Computed values

## La3Si6N11 (P4bm)
r2SCAN results
shear modulus: 104 GPa
Young's modulus: 258 GPa

## scheelite-type lead(II) tungstate (I4$_1$/a)
the study of doping limits (r2SCAN, against HSE06's band edges) results
p-type doping limit above the valence-band top: 1.12 eV

## cubic perovskite strontium ferrate(IV)
r2SCAN results
least plasma energy over polarisations: 3.73 eV
ratio of the second-greatest to the greatest of the three principal plasma energies: 1
share of sunlight that a flat surface absorbs: 58 %
transmittance of daylight through a film 10 nm thick: 40 %
plasmonic quality −ε1/ε2 at 633 nm: 0.00
reflectance at 633 nm: 33 %

## Cs$_2$Bi$_2$V$_2$WO$_{12}$ (C2/c)
r2SCAN results
volume: 18.2 Å³ per atom

## LiCu2PSe4 (I-42m)
r2SCAN results
density: 4.70 g/cm³
cohesive energy: 3.30 eV/atom

## NaCuO2 (C2/m), temperature: 300
r2SCAN+U results
lattice thermal conductivity along c at 300 K by the Boltzmann equation in r2SCAN+U: 7.42 W/(m K)

## KTiTaO$_5$ (Pnma)
r2SCAN results
net magnetic moment: 0.00 μB per atom

## Tl2ReTcS4 (P1)
G0W0@r2SCAN (with r2SCAN's spin-orbit coupling added) results
calculated least direct gap by G0W0 with spin-orbit coupling: 1.34 eV
calculated excess of the least direct gap over the band gap by G0W0 with spin-orbit coupling: 0.23 eV

## Hf4GaC2 (Cmcm)
r2SCAN, for the best-conducting or the mean polarisation results
remark: above a zero of ε1 at 1.49 eV that is too damped to count
energy of the lowest plasmon for the best-conducting or the mean polarisation: 19.45 eV

## ZnSiSb2 (I-42d), temperature: 600, bands: hse06, carriers: electrons, doping: 19
AMSET without the carriers' screening of phonons (r2SCAN's bands fitted to HSE06's, with spin-orbit coupling) results
rate at which polar phonons scatter electrons in the pure crystal at 600 K: 8.7 per ps
Seebeck coefficient with 10¹⁹ electrons per cm³ at 600 K by AMSET: -387 μV/K

## La$_4$O$_4$(Se$_2$)(SeO$_3$) (P-1)
r2SCAN results
bulk modulus: 72 GPa

## RbBa$_3$Ca$_{12}$Nb$_{16}$O$_{48}$ (Fm-3), wavelength: 633, thickness: 10
r2SCAN results
least plasma energy over polarisations: 4.05 eV
ratio of the second-greatest to the greatest of the three principal plasma energies: 1
width of the clear window above the lowest plasmon: 2.73 eV
reflectance at 633 nm: 66 %
plasmonic quality −ε1/ε2 at 633 nm: 2.19
lightness L*: 41